DFT results

amorphous Si0.77N0.23:H (26 at.% H, ρ = 2.243 g/cm³) | r2SCAN+rVV10 (remark: a learned potential made the glass) | pressure P 2.2 GPa
amorphous SiC0.613 (ρ = 2.555 g/cm³) | r2SCAN+rVV10 (remark: a learned potential made the glass) | pressure P -7.9 GPa